[RPBE on r2SCAN geometries] Al2Au (space group Fm-3m, cubic), Cr diffusion by exchange with a vacancy, on Al's site, paired with a vacancy of Al (remark: the same calculation in r2SCAN missed its lab check): activation energy of diffusion at a fixed vacancy concentration = 0.84 eV
[harmonic transition-state theory on RPBE//rev-vdW-DF2] reaction Rh(EtCp)(chd)* → Rh(cyclo[C(CHCH3)CHCHCHCH])(chd)* + H* on Rh(100), chd: 1,3-cyclohexadiene: log10 of the reaction probability per collision from the gas (300 °C) = -8.8
[r2SCAN+rVV10] FeCl2(10-14) surface, top Fe atom (originally bonded to 5 Cl) carrying 1 TMEDA (TMEDA = tetramethylethylenediamine), 1.50 nm² cell: Bader charge of the Fe atom = 1.32 e, total Bader charge of the ligands = 0.17 e, outward displacement of the Fe atom = 0.43 Å, length of the Fe atom's shortest bond to the surface = 2.33 Å, number of the Fe atom's remaining bonds to the surface = 5
[HSE06 on r2SCAN geometries] non-crystalline Ga-Zn oxide of metal composition Ga:Zn = 1:5, Zn atom (bonded to 3 O at 1.88 to 1.90 Å), defect-free, quenched sample 4 (remark: such values missed their lab check; a learned potential made the glass): quadrupole coupling C_Q of ⁶⁷Zn = 57.2 MHz
[r²SCAN] a-In–Ga–Zn–O with cation ratio In:Ga:Zn = 3:2:1, Ga atom (bonded to 4 O; 2.52 Å from the defect) at interstitial H (charge -1; as a hydroxyl; nearest metals Ga at 2.4 Å, Ga at 2.5 Å, Zn at 2.5 Å, In at 2.7 Å and In at 2.7 Å) (remark: such values missed their lab check; a learned potential made the glass; it may ionize in a larger cell; metals trap two of the electrons, and in HSE06 such forms are almost never as stable as charge +1): quadrupole coupling C_Q of ⁷¹Ga = 18.4 MHz, field-gradient asymmetry η = 0.81
[PBEsol on HSE06 geometries] α-GaN, F interstitial defect adjacent to Mg on the Ga site, charge -1, spin 1/2, about Cs symmetry, nucleus: Mg with 1 F at 1.85 Å and 3 N at 2.00 to 2.04 Å, part of the defect, 2.88 Å from the atom with the most spin (remark: the isotropic part lacks core polarization): isotropic ²⁵Mg hyperfine coupling a = 0.60 MHz, axial ²⁵Mg hyperfine coupling b (A∥ = a + 2b) = -0.20 MHz
[r²SCAN] an extra Ir atom in amorphous GeSe2, Fermi level at mid-gap (remark: not checked against measurements; a learned potential made the glass; the guest binds to a flaw of the glass in some cells): most stable charge state = 0.00 e
[GGA-PBEsol] Ge (space group Fd-3m, cubic), ordered alloy with O substituting for 1 of 16 Ge atoms, neutral Ge15O cell of symmetry Imm2, in shear on (111) along [11-2], other stresses relaxed (remark: not checked against measurements; the cell distorts with no load, and only one orientation of that was followed; earlier instabilities weren't tested): ideal shear strength (first peak of the true stress) = 3.47 GPa, engineering shear strain at the peak stress = 21 %, change in the ideal shear strength from the pure host's = -26.6 %
[r²SCAN] MoP (space group P-6m2, hexagonal), WC-type structure, in shear on (10-10) along [-12-10], other stresses relaxed: strain energy (at 21% shear strain) = 200.7 meV/atom, strain energy (at 22.8% shear strain) = 227.6 meV/atom, strain energy (at 24.5% shear strain) = 253.7 meV/atom
[r2SCAN+rVV10] isolated B atom on unsupported monolayer WS2 (1H phase) with one upper-surface S vacancy, at the transition state for passing through (remark: bonds of the sheet break open): height above the sheet's mid-plane = -0.23 Å, Bader charge of B = 0.18 e, magnetic moment in the PAW sphere of B = 0.00 μB, shortest distance from the guest B to the sheet's S = 1.88 Å, shortest distance from the guest B to the sheet's W = 2.01 Å, largest displacement of an atom of the sheet = 0.51 Å
[TASK] H interstitial near the Ge(001) interface with HfO2, 1.4 Å into the amorphous HfO2 from interface 2, the lower (001) face of Ge against HfO2, bonded to 1 O at charge +1, bonded to 2 Hf at charge -1 (remark: one site in one model; shallow levels aren't counted): stable charge across the gap of Ge = 1 e
[CCSD(T)//ωB97X-D3(BJ)] the gas-phase dissociation GaF3(NCMe) → GaF3 + MeCN, NCMe: acetonitrile (remark: not checked against measurements): bond dissociation energy at 0 K = 1.18 eV
[CCSD(T)//ωB97X-D3(BJ)] gaseous FeBr(CO)3, name: bromotricarbonyliron (remark: not checked against measurements; a large triples correction; a ground state's spin is unsure): adiabatic ionization energy = 7.85 eV
[HSE06] O vacancy with added Se near the amorphous SiO2/amorphous InGaZnO4 interface, 1.3 Å into the amorphous InGaZnO4 from interface 1 (remark: one site in one model; a metastable level; the glass itself may hold the carrier; includes a wider rearrangement of the stack; an unsure charge correction; this method missed its lab check): transition level above valence band of amorphous InGaZnO4 (+4/+3) = 2.60 eV
[r2SCAN+rVV10] (001)-oriented polar orthorhombic ZrO2 film (space group Pca2_1) between two short-circuited RhAl(110) electrodes, 8 cation planes thick, CsCl-type RhAl strained to fit the film, abrupt single-domain model, polarization counted from cubic fluorite, polarized from bottom to top, with one O moved from the film's outermost layer into the electrode at the top interface, one per 80 Å², neutral cell, planes counted from the interface that the polarization points away from (remark: not checked against measurements; an electrode reconstructed; the defect may be spread over several sites): density of states at the Fermi level in cation plane 7 = 0.0065 per eV per cation, density of states at the Fermi level in cation plane 8 = 0.098 per eV per cation
[PBEsol on HSE06 geometries] monoclinic ZrO2 (space group P2_1/c, monoclinic), Sc on the Zr site adjacent to Al on the Zr site, charge -1, spin 1/2, about C1 symmetry, nucleus: O with 3 Zr at 2.05 to 2.19 Å, 2.77 Å from the atom with the most spin (remark: this charge is never the stable one): isotropic ¹⁷O hyperfine coupling a = -6.13 MHz, axial ¹⁷O hyperfine coupling b (A∥ = a + 2b) = -9.54 MHz, quadrupole coupling eQVzz/h of ¹⁷O = 0.92 MHz, net spin on the atom (in its Voronoi cell) = 0.060 electrons
[r²SCAN] charge-compensated Ca-doped Hf0.75Zr0.25O2, space group Pbcn (No. 60), 3.12% cation-site doping, 1.56% of O sites vacant, stress-free, one quasi-random Hf23Zr8CaO63 cell (remark: not checked against measurements): shortest edge of the pseudocubic cell = 4.944 Å, middle edge of the pseudocubic cell = 5.231 Å, longest edge of the pseudocubic cell = 5.716 Å
[DD-RSH-CAM] Al3YN4 (space group Cm, monoclinic), vanadium on the Al site, an ordered alloy, on the 2a site with 4 N neighbours at a mean 1.95 Å (remark: this method missed its lab check on levels): emission width at 300 K (electron capture at charge +1) = 0.69 eV
[RPBE] CaSi (space group Cmcm, orthorhombic), Ca vacancy defect adjacent to a C interstitial defect (remark: not checked against measurements; only metastable, as the same atoms are lower as a pair): formation energy relative to that of C's most stable site (extreme Ca-rich limit, where a native defect costs no energy) = 3.56 eV, formation energy relative to that of C's most stable site (extreme Si-rich limit, where a native defect costs no energy) = 0.60 eV, formation energy relative to that of C's most stable site (chemical potentials midway between their two extremes) = 1.72 eV
[r2SCAN+rVV10] a shorted capacitor of polar (Pca21) Hf0.5Zr0.5O2 (001) between Si-ended CoSi2(001) electrodes, 8 cation planes thick, ordered alloy, fluorite-type CoSi2 strained to fit the film, abrupt single-domain model, polarization counted from cubic fluorite, with 1/2 F added for each outermost cation at its top interface, polarized away from the top interface, at the interface that the polarization points away from (remark: not checked against measurements; the electrode is strained by up to 5.1%; an electrode reconstructed): distance from the film's outermost cations to the electrode's first plane = 3.01 Å, buckling of the electrode's first plane = 0.21 Å, Bader charge of the nearer half of the electrode = 6.94 e/nm², mean Bader charge of the film's outermost F = -0.89 e, mean Bader charge of the film's outermost O = -1.48 e, greatest height of the film's F beyond its outermost cations = 1.42 Å
[r2SCAN on PBEsol geometries] ScAl3 (space group Pm-3m, cubic), random substitution of scandium by titanium, 5.8 per 100 lattice sites, or 23% of the Sc sites: density of states at the Fermi level = 0.30 states/(eV atom)
[ωB97M-V/SMD//B3LYP-D4] the first intermediate in the aqueous cleavage of the Ge-O bond of Ge(OH)3-OGe(OH)3 (a cluster model of GeO2) by acid hydrolysis with H3O⁺, 4 further explicit waters, etchant at 1 mol/L, associative path; at this point: adduct: Ge-O Wiberg bond order (bond to the leaving group) = 0.71, intrinsic atomic orbital charge on the central Ge = 1.75 e, intrinsic atomic orbital charge on the leaving O = -0.94 e
[GGA-PBEsol] Mo (space group Im-3m, cubic), random substitution of molybdenum by chromium, 25.0 per 100 lattice sites, begun with parallel moments (remark: from only two cells): typical distance from Cr to the nearest Cr = 2.57 Å, typical distance from Cr to the nearest Mo = 2.58 Å, typical distance from Mo to the nearest Mo = 2.62 Å
[LAK on r2SCAN geometries] amorphous InGaZnO4, O atom (bonded to 2 In and 1 Ga; 3.58 Å from the defect) at an O vacancy with one H 4.1 Å away (charge -1; as H on metal; the missing O was bonded to 2 Ga and 1 Zn; the metals nearest to the vacant site are In at 2.0 Å, In at 2.1 Å, In at 2.4 Å, Ga at 2.8 Å and Ga at 3.5 Å) (remark: such values missed their lab check; a learned potential made the glass; it may ionize in a larger cell; metals trap two of the electrons, and in HSE06 such forms are almost never as stable as charge +1): quadrupole coupling C_Q of ¹⁷O = 3.99 MHz
[HSE06 on r2SCAN+rVV10 geometries] m-phase (P21/c) HfO2 containing 12.5 at.% Y on a cation basis and compensating V_O on 3.12% of the O sites, with Y successively filling adjacent cation planes parallel to (001) of the polar phase, stress-free, Hf28Y4O62 cell (remark: not checked against measurements; a more distorted form of the stress-free polar phase is lower): energy relative to the polar Pca21 phase = -44.9 meV per formula unit
[HSE06 on r2SCAN geometries] a-In–Ga–Zn–O with cation ratio In:Ga:Zn = 1:3:2, Zn atom (bonded to 4 O at 1.99 to 2.14 Å), defect-free, quenched sample 8 (remark: such values missed their lab check; a learned potential made the glass): quadrupole coupling C_Q of ⁶⁷Zn = 14.7 MHz
[HISS] beta-Si3N4 (space group P63/m), O on N's site next to a vacancy of N, on the N site with 3 Si neighbours at a mean 1.73 Å and the N site with 3 Si neighbours at a mean 1.74 Å, net spin 0 μB at charge -2 and 1 μB at charge -3: mass-weighted displacement ΔQ between the charge states (-2/-3) = 1.95 amu^½ Å, largest displacement of an atom between the charge states (-2/-3) = 0.19 Å
[r²SCAN] β-Ga2O3 (space group C2/m), vanadium (V, which isn't a vacancy) on Ga's site, in its lowest form at each charge (remark: not checked against measurements): transition level above valence band (+1/0) = 1.88 eV, pressure coefficient of the transition level's height above the valence band (+1/0) = 15 meV/GPa, pressure coefficient of the transition level's depth below the conduction band (+1/0) = 30 meV/GPa
[r²SCAN] cubic GaP, Sb on the Ga site, charge 0, atom: P with 3 Ga at 2.39 Å and 1 Sb at 2.61 Å, 2.6 Å from the defect: Bader charge of P (ground state) = -0.77 e, change in the Bader charge of P (from the perfect crystal) = 0.03 e
[a mean-field microkinetic model on rev-vdW-DF2 (worse than guessing on published processes)] three-step CpNiNO/O2/NH3 thermal ALD process for Ni on a Ni(111) surface, doses: 10 Pa for 2 s then 100 Pa for 10 s then 100 Pa for 10 s, with 5 s purges (remark: this model missed its lab check; may miss an oxide, with no Hubbard U; the model has no sink for the precursor's carbon, so any that stays limits growth; saturation is unsure, as dense layers rebuild the surface; no growth of Ni, with solid C favoured; that may be false, as this functional puts deposition too far uphill): net Ni growth per cycle (200 °C) = 0.0062 atoms/nm²
[RPBE on rescaled r2SCAN geometries] TaAs (space group I4_1md, tetragonal), free-standing (001) nanofilm (thickness 0.59 nm), 4 atomic layers, unlike faces with the top one Ta-terminated, with 8.4 O atoms/nm² adsorbed in an ordered layer on the top face (remark: this method missed its lab check on elements' work functions): work function (mean of the top and bottom faces) = 4.96 eV
[rev-vdW-DF2] adlayer of NO on the Al-terminated (100) surface of NiAl, 1.0 nm² cell (remark: not checked against measurements; the surface itself rearranges; a forced packing, past saturation): mean adsorption energy per adsorbate (negative if bound) (14.1 per nm²) = -2.18 eV